We ran B2GP-PLYP-D3(BJ)//ωB97X-D3(BJ) on F⁻ formation from gaseous AsFCl by electron-induced ion-pair dissociation, leaving AsCl⁺ (remark: not checked against measurements) and found that its thermochemical onset at 0 K is 9.88 eV.

We ran PBE0-D3(BJ)//ωB97X-D3(BJ) on the gas-phase dissociative ionization e⁻ + LaCl3(OMe2) → LaCl2(OMe2) + Cl⁺ + 2 e⁻ (remark: not checked against measurements) and found that its thermochemical onset at 0 K is 18.45 eV.

We ran r2SCAN-D4//ωB97X-D3(BJ) on the gas-phase negative-ion formation process CoF + e⁻ → F + Co⁻ (remark: not checked against measurements; a ground state's spin is unsure) and found that its thermochemical onset at 0 K is 3.78 eV.

When O⁻ formation from gaseous SiOFBr by electron-induced ion-pair dissociation, leaving SiFBr⁺ is calculated with CCSD(T)//ωB97X-D3(BJ) (remark: not checked against measurements), the thermochemical onset at 0 K is 13.88 eV.

We ran ωB97M-V//ωB97X-D3(BJ) on the gas-phase dissociative ionization e⁻ + ZnH(SiMe3) → ZnH⁺ + SiMe3 + 2 e⁻ (remark: not checked against measurements) and found that its thermochemical onset at 0 K is 10.75 eV.

When the gas-phase dissociative ionization e⁻ + Pt(CO)4 → Pt(CO)3⁺ + CO + 2 e⁻ is calculated with r2SCAN-D4//ωB97X-D3(BJ) (remark: not checked against measurements), the thermochemical onset at 0 K is 9.53 eV.

We ran PBE0-D3(BJ)//ωB97X-D3(BJ) on the reaction SnH(NH2)2(g) + e⁻ → Sn(NH2)2⁺(g) + H(g) + 2e⁻ (remark: not checked against measurements) and found that its thermochemical onset at 0 K is 9.43 eV.

We ran CCSD(T)//ωB97X-D3(BJ) on the gas-phase electron-impact dissociative ionization WCl(OH) + e⁻ → Cl⁺ + W(OH) + 2e⁻ (remark: not checked against measurements; a ground state's spin is unsure) and found that its thermochemical onset at 0 K is 17.67 eV.

We ran B2GP-PLYP-D3(BJ)//ωB97X-D3(BJ) on the formation of the Si(NCO)3⁺/NCO⁻ ion pair in electron collisions with free Si(NCO)4 molecules (remark: not checked against measurements) and found that its thermochemical onset at 0 K is 9.05 eV.

We ran PBE0-D3(BJ)//ωB97X-D3(BJ) on the gas-phase dissociative ionization e⁻ + GaBrI → GaI⁺ + Br + 2 e⁻ (remark: not checked against measurements) and found that its thermochemical onset at 0 K is 10.80 eV.

We ran B2GP-PLYP-D3(BJ)//ωB97X-D3(BJ) on the gas-phase dissociative electron attachment e⁻ + CH2tBu → tBu + CH2⁻ (parent molecule: neopentyl radical) (remark: not checked against measurements) and found that its thermochemical onset at 0 K is 3.41 eV.

When the gas-phase dissociative electron attachment e⁻ + Me2NNH2 → CH3N(CH2)NH2⁻ (as loosely held pieces) + H (parent molecule: 1,1-dimethylhydrazine) is calculated with ωB97M-V//ωB97X-D3(BJ) (remark: not checked against measurements), the thermochemical onset at 0 K is 2.78 eV.

We ran r2SCAN-D4//ωB97X-D3(BJ) on the gas-phase dissociative electron attachment e⁻ + Si(OMe)3(OCH2CF3) → Si(OMe)3⁻ + OCH2CF3 (remark: not checked against measurements) and found that its thermochemical onset at 0 K is 3.85 eV.

We ran r2SCAN-D4//ωB97X-D3(BJ) on the reaction SiCl(NCO)(g) + e⁻ → SiCl⁻(g) + NCO(g) (remark: not checked against measurements) and found that its thermochemical onset at 0 K is 3.25 eV.

We ran PBE0-D3(BJ)//ωB97X-D3(BJ) on the gas-phase dissociative ionization e⁻ + Mo(NtBu)Br2 → MoBr2⁺ + NtBu + 2 e⁻ (remark: not checked against measurements) and found that its thermochemical onset at 0 K is 13.21 eV.

When the gas-phase dissociative ionization e⁻ + AlCl(AsH3) → Al(AsH3)⁺ + Cl + 2 e⁻ is calculated with CCSD(T)//ωB97X-D3(BJ) (remark: not checked against measurements), the thermochemical onset at 0 K is 10.46 eV.

When the gas-phase electron-impact dissociative ionization SiBrI3 + e⁻ → Br⁺ + SiI3 + 2e⁻ is calculated with ωB97M-V//ωB97X-D3(BJ) (remark: not checked against measurements), the thermochemical onset at 0 K is 15.28 eV.

We ran PBE0-D3(BJ)//ωB97X-D3(BJ) on the gas-phase dissociative electron attachment e⁻ + CHF2CHF → CHF=CHF + F⁻ (parent molecule: 1,2,2-trifluoroethyl radical) (remark: not checked against measurements) and found that its thermochemical onset at 0 K is -0.72 eV.

When the gas-phase dissociative ionization e⁻ + GaMe(nBu) → Ga(nBu) + CH3⁺ + 2 e⁻ is calculated with PBE0-D3(BJ)//ωB97X-D3(BJ) (remark: not checked against measurements), the thermochemical onset at 0 K is 11.50 eV.

We ran B2GP-PLYP-D3(BJ)//ωB97X-D3(BJ) on the gas-phase electron-impact dissociative ionization PH2(SiH3) + e⁻ → H⁺ + PH(SiH3) + 2e⁻ (remark: not checked against measurements) and found that its thermochemical onset at 0 K is 16.94 eV.

When the gas-phase ion-pair formation e⁻ + SeMe(SH) → Se(SH)⁻ + CH3⁺ + e⁻ is calculated with ωB97M-V//ωB97X-D3(BJ) (remark: not checked against measurements), the thermochemical onset at 0 K is 10.19 eV.

We ran r2SCAN-D4//ωB97X-D3(BJ) on the gas-phase dissociative electron attachment e⁻ + Cu(nacnac)(CO) → Cu(CO)⁻ (as loosely held pieces) + nacnac (nacnac: N,N'-dimethyl-2,4-pentanediiminato) (remark: not checked against measurements; a ground state's spin is unsure) and found that its thermochemical onset at 0 K is 4.15 eV.

We ran PBE0-D3(BJ)//ωB97X-D3(BJ) on the reaction SbHCl2(g) + e⁻ → SbHCl⁺(g) + Cl(g) + 2e⁻ (remark: not checked against measurements) and found that its thermochemical onset at 0 K is 11.80 eV.

We ran ωB97M-V//ωB97X-D3(BJ) on the gas-phase dissociative ionization e⁻ + Mo(CF3)Cl5 → Mo(CF3)Cl4⁺ (rearranged) + Cl + 2 e⁻ (remark: not checked against measurements) and found that its thermochemical onset at 0 K is 9.47 eV.

When the gas-phase negative-ion formation process IrS + e⁻ → S + Ir⁻ is calculated with B2GP-PLYP-D3(BJ)//ωB97X-D3(BJ) (remark: not checked against measurements), the thermochemical onset at 0 K is 2.84 eV.

When the gas-phase dissociative ionization e⁻ + WOF4(OMe2) → WF4(OMe2)⁺ + O + 2 e⁻ is calculated with PBE0-D3(BJ)//ωB97X-D3(BJ) (remark: not checked against measurements), the thermochemical onset at 0 K is 14.35 eV.

When the reaction WBr4(g) + e⁻ → WBr3⁺(g) + Br(g) + 2e⁻ is calculated with ωB97M-V//ωB97X-D3(BJ) (remark: not checked against measurements; a ground state's spin is unsure), the thermochemical onset at 0 K is 11.24 eV.

We ran PBE0-D3(BJ)//ωB97X-D3(BJ) on ion-pair production of F⁻ and the loosely bound complex [CF3C(O)C(CF3)2]⁺ from C5F10O by electron impact in the gas phase (parent molecule: perfluoro(3-methyl-2-butanone)) (remark: not checked against measurements) and found that its thermochemical onset at 0 K is 8.81 eV.

We ran PBE0-D3(BJ)//ωB97X-D3(BJ) on the gas-phase electron-impact dissociative ionization CHCl2Br + e⁻ → Br⁺ + CHCl2 + 2e⁻ and found that its thermochemical onset at 0 K is 14.17 eV.

We ran r2SCAN-D4//ωB97X-D3(BJ) on the gas-phase dissociative electron attachment e⁻ + TaCl4(NC4H8) → TaCl3(NC4H8)⁻ + Cl (ligand: pyrrolidino) (remark: not checked against measurements; a ground state's spin is unsure) and found that its thermochemical onset at 0 K is 3.11 eV.

We ran ωB97M-V//ωB97X-D3(BJ) on the gas-phase dissociative electron attachment e⁻ + TaCl4(OSiMe3) → TaCl3(OSiMe3) + Cl⁻ (remark: not checked against measurements) and found that its thermochemical onset at 0 K is 0.32 eV.

We ran PBE0-D3(BJ)//ωB97X-D3(BJ) on the gas-phase dissociative electron attachment e⁻ + Hf(NMe2)(OH) → Hf(OH) + NMe2⁻ (remark: not checked against measurements) and found that its thermochemical onset at 0 K is 3.41 eV.